Q: What does r2SCAN+rVV10 give for the etch step (*Si)2SiBr2 → the surface without it + SiBr2(g) (SiBr2 leaving; once the site has reacted with 1 HBr) on Si(100)-(2×1) passivated with one Br per dimer atom (two per dimer) (1.18 nm² cell) (remark: this method missed its lab check on desorption; includes the strain of a crowded layer)?
A: The energy change of reaction through to fully separated products is 2.32 eV and the desorption energy of the volatile product is 0.54 eV.

Q: What does ωB97M-V//ωB97X-D3(BJ) give for the gas-phase ion-pair formation e⁻ + Ir(Me-amd)(C2H4)2 → Ir(C2H4)2⁺ + Me-amd⁻ + e⁻ (Me-amd: N,N'-dimethylacetamidinato) (remark: not checked against measurements; a ground state's spin is unsure)?
A: The thermochemical threshold at 0 K is 9.32 eV.

Q: What does PBE0-D3(BJ)//ωB97X-D3(BJ) give for the gas-phase ligand exchange MoO2(acac)2 + Si2H6 → MoH(O)2(acac) + CH3C(O)CHC(CH3)OSiH2SiH3 (acac: acetylacetonate) (remark: not checked against measurements; part of the path wasn't followed, so the barrier may be higher)?
A: The enthalpy of activation at 298 K (singlet pathway, from separated reactants) is 124.5 kJ mol⁻¹.

Q: What does HSE06 + Boltzmann transport with a constant relaxation time give for L21 YAg$_2$In (r2SCAN structure) (remark: the same calculation in r2SCAN missed its lab check on Hall coefficients for a constant mean free path; the mean Hall coefficient's sign depends on the scattering that is assumed)?
A: The ordinary Hall coefficient for ω$_{cτ}$ ≪ 1 at 295 K (R$_H$ < 0 for electrons) is -0.767 ×10⁻¹⁰ m³/C.

Q: What does r2SCAN+rVV10 give for perovskite SrTiO3 with 3 Ba for Sr in 4 formula units (lowest arrangement found, (110) film at +2% biaxial strain, space group Pm, pseudocubic axes a ≤ b) (remark: not checked against measurements; for one orientation of the dopants; omits the quantum motion that keeps real SrTiO3 non-polar; includes local shifts around the defects)?
A: The polar displacement parallel to a averaged over titanium sites is 0.111 Å, the average polar displacement of Ti along b is 0.111 Å and the mean polar off-centring of titanium along the c axis is 0.147 Å.

Task: estimate the rev-vdW-DF2 result for the loss of O from cyclo[CH(O)CHCHCHCHCH](a) to yield C$_6$H$_6$(a) + O(a) on Ru(10-11) (remark: not checked against measurements).
Answer: ΔE$_{rxn}$ (species adsorbed separately) -1.16 eV

Q: What does HSE06 on r2SCAN geometries give for an In atom (bonded to 4 O at 2.05 to 2.15 Å) in amorphous InGaZnO_x (In/Ga/Zn molar ratio 10/1/1) (defect-free, quenched sample 3) (remark: such values missed their lab check, which had only other elements; a learned potential made the glass)?
A: The ¹¹⁵In quadrupole coupling C_Q (eQV_zz/h) is 204 MHz.

Task: estimate the r2SCAN+rVV10 result for the 180° domain boundary on (10-10) in wurtzite Al$_{0.167}$Sc$_{0.417}$Ga$_{0.417}$N (the zigzag inversion boundary IDB*, one random arrangement of 216 sites).
Answer: a (single domain) 3.330 Å and c-axis lattice constant of the single-domain state 5.107 Å

Q: What does ωB97M-V//r2SCAN+rVV10 give for the reaction HfCpCl3 → Hf(C5H5)Cl2* + Cl* (HfCpCl3 = trichloro(cyclopentadienyl)hafnium) on amorphous Ta$_2$O$_5$ film surface with an areal OH density of 4.7/nm² (1.27 nm² cell) (remark: r2SCAN+rVV10 missed its lab check on barriers; includes a surface proton's move; one patch of a glass that a learned potential made; the saddle may be that of another motion; the slab has a lower form)?
A: The activation energy from the adsorbed state is 0.91 eV.

Task: estimate the r²SCAN result for P42/nmc-phase ZrO$_2$ whose cation sites are 12.5% Yb and whose O sites are 3.12% vacant, the vacancies compensating the dopant (stress-free, one quasi-random Zr28Yb4O62 cell) (remark: the same calculation in r2SCAN+rVV10 missed its lab check).
Answer: energy relative to the polar orthorhombic Pca2_1 phase -29.7 meV per formula unit

Q: What does a collision-limit estimate on PBE0-D3(BJ) give for the gas-phase reaction Fe(dmap)2 → Fe(dmap) + dmap (dmap: 1-dimethylamino-2-propoxo) (remark: not checked against measurements; the functionals disagree widely; a ground state's spin is unsure)?
A: The log10 of the upper-bound first-order rate constant (s⁻¹) in the high-pressure limit at 200 °C is -26.7, the log10 of the upper-bound first-order rate constant (s⁻¹) in the high-pressure limit at 300 °C is -18.3 and the log10 of the upper-bound first-order rate constant (s⁻¹) in the high-pressure limit at 400 °C is -12.4.

Q: What does r2SCAN with semicore states give for a Ga atom (bonded to 5 O at 1.90 to 2.07 Å) in amorphous InGaZnO_x (In/Ga/Zn molar ratio 4/1/1) (defect-free, quenched sample 4) (remark: such values missed their lab check; a learned potential made the glass)?
A: The quadrupole interaction constant C_Q of the ⁷¹Ga nucleus is -12.4 MHz.

Q: What does transition-state theory on PBEsol with r2SCAN+rVV10's prefactor give for an Cu self-adatom at a close-packed step on Cu(100), Ag impurities filling alternate edge positions (remark: the same calculation in r2SCAN+rVV10 missed its lab check on barriers; the adatom is metastable, as it's lower once it enters or rearranges the surface; the added element's arrangement is assumed)?
A: The per-path rate constant for hopping along the foot of the step at 25 °C is 31000 s⁻¹, the per-path rate constant for hopping along the foot of the step at 100 °C is 1.3e+06 s⁻¹, the per-path rate constant for hopping along the foot of the step at 250 °C is 8.9e+07 s⁻¹ and the per-path rate constant for hopping along the foot of the step at 400 °C is 9.4e+08 s⁻¹.

Q: What does DD-PBE0 on HSE06 geometries give for a native O interstitial (O$_\text{i}$) in bixbyite indium sesquioxide (charge -1, spin 1/2, about C1 symmetry, nucleus: In with 7 O at 2.15 to 2.42 Å, 2.15 Å from the atom with the most spin) (remark: this charge is never the stable one; the isotropic part lacks core polarization)?
A: The indium-115 isotropic HFC constant is -134 MHz and the axial component of the ¹¹⁵In hyperfine tensor, (A∥ − a$_{iso}$)/2 is -4.38 MHz.

Task: estimate the ωB97M-V//ωB97X-D3(BJ) result for loss of CO⁺ from gaseous IrBr(CO)⁺ to leave neutral IrBr (remark: not checked against measurements).
Answer: dissociation energy (T = 0 K) 7.50 eV

Task: estimate the HSE06-D3(BJ)//r2SCAN+rVV10 result for the reaction O-H* + MoCl5 → O-MoCl4* + HCl at a full inhibitor layer of 1,3-dimethylimidazol-2-ylidene (bound by IMe + H* → C5H9N2*; 0.7 per nm²) on amorphous SiO$_2$ film surface with an areal OH density of 4.1/nm² (1.45 nm² cell) (remark: not checked against measurements; one patch of a glass that a learned potential made; the slab has a lower form).
Answer: transition-state energy referenced to the reactants at infinite separation -0.27 eV, activation energy from the adsorbed state 2.02 eV, inhibitor-induced shift in transition-state energy (inhibited minus uninhibited surface, each at its best site) 0.24 eV, reaction energy with the products still adsorbed, referenced to the separated reactants -0.53 eV and ΔE, separated reactants → separated products -0.68 eV

Q: What does rev-vdW-DF2 give for the reaction AlH(N(CH3)2)2* → AlH(N(CH3)2)* + N(CH3)2* on Al/Co-terminated CoAl(110) (remark: this method puts whole depositions too far uphill)?
A: The ΔE$_{rxn}$ (species adsorbed separately) is 0.24 eV.

Task: estimate the optB88-vdW//rev-vdW-DF2 result for CH$_2$CNH(ads) → CH$_2$CN(ads) + H(ads) on Si-terminated CoSi$_2$(111) (remark: not checked against measurements).
Answer: ΔE$_{rxn}$ (species adsorbed separately) 0.60 eV

Q: What does r2SCAN+rVV10 give for a 3-layer stack of WSi2N4 in AbBcBbA CaAbAaC AbBcBbA stacking (sites lettered from the bottom, anions in capitals) (remark: not checked against measurements)?
A: The CBM weight on layer 2 from the bottom is 0.00 % and the CBM weight on layer 3 from the bottom is 50 %.

Q: What does r²SCAN give for a P-site vacancy (VP) in ZB indium(III) phosphide (net spin 0 μB at charge +1 and 1 μB at charge 0) (remark: one charge is never the lowest (negative U); this method missed its lab check)?
A: The ε(+1/0) − E$_v$ is 0.87 eV and the E$_c$ − ε(+1/0) is 0.16 eV.

Task: estimate the r2SCAN+rVV10 result for rock salt AlN with Zn on 25% of the cation sites and W on 8.33% of the cation sites (stress-free, one quasi-random Al32Zn12W4N48 cell) (remark: this method missed its lab check).
Answer: total energy difference with respect to the wurtzite phase 293.2 meV per formula unit

Task: estimate the r2SCAN on HSE06 geometries result for the B-H pair (B$_\text{C}$–H$_\text{i}$) in 4H-carborundum (space group P6$_3$mc) (4H polytype, charge -1, spin 1/2, on the quasi-cubic site of C, about Cs symmetry, nucleus: C with 4 Si at 1.87 to 1.89 Å, 3.4 Å from the atom with the most spin, mean of 2 alike) (remark: this charge is never the stable one; in a test radical the isotropic part was over 25% off the all-electron value).
Answer: isotropic ¹³C hyperfine coupling constant 34.5 MHz and ¹³C anisotropic hyperfine parameter b (A∥ = a + 2b) 0.38 MHz

Task: estimate the r2SCAN-D4/SMD//B3LYP-D4 with no outer waters result for the substitution equilibrium [Ge(OH)$_6$]²⁻ + C$_4$H$_6$O$_6$ ⇄ [Ge(C$_4$H$_3$O$_6$)(OH)$_3$]²⁻ + 3 H$_2$O in aqueous medium (ligand, in any protonation state: L-tartrate) (remark: not checked against measurements, and ωB97M-V/SMD's mean absolute error on binding constants is 8.1 log units).
Answer: logarithmic equilibrium constant log K at 25 °C 28.1

Task: estimate the rev-vdW-DF2//r2SCAN+rVV10 result for the reaction N-H* + TiBr4 → N-TiBr3* + HBr on amorphous Si$_3$N$_4$ with 4.3×10¹⁴ cm⁻² NH$_2$ and 4.3×10¹⁴ cm⁻² NH (1.16 nm² cell) (remark: not checked against measurements; its edge-sharing tetrahedra may be unusually reactive; one patch of a glass that a learned potential made; the adsorbed by-product has given its proton to another atom; the slab has a lower form).
Answer: reaction energy with the products still adsorbed, referenced to the separated reactants -0.97 eV and E$_{des}$ of the gaseous product 0.72 eV